{"formula": "Si2Ta", "sg": "P6_222", "case": "Be(i)", "xc": "PBEsol on r²SCAN geometries", "remark": "not checked against measurements", "heat of solution of Be from bulk beryllium [eV]": 1.78}
{"formula": "RuAl", "sg": "Pm-3m", "case": "Ca on Ru's site", "xc": "DFT-r2SCAN", "remark": "not checked against measurements", "dissolution energy of Ca with elemental bulk Ca and Ru as reference states [eV]": 2.41}
{"formula": "MoP", "sg": "P-6m2", "case": "Au(Mo), rich limits from the elemental reference phases or the onset of spontaneous vacancy formation, neglecting secondary compound phases", "xc": "DFT-r2SCAN", "remark": "not checked against measurements", "solution energy of Au under Mo-rich conditions, relative to bulk Au [eV]": 3.67, "solution energy of Au under P-rich conditions, relative to bulk Au [eV]": 2.26}
{"formula": "Si2Ti", "sg": "Cmcm", "case": "B at a vacancy trap on the Si sublattice, the lowest of the inequivalent Si sites, B next to 2 Si and 6 Ti, including the vacancy's formation, B taken from α-rhombohedral B, removed Si referred to the pure element", "xc": "RPBE on rescaled r²SCAN geometries", "remark": "not checked against measurements", "E_sol (no ZPE) [eV]": 0.40}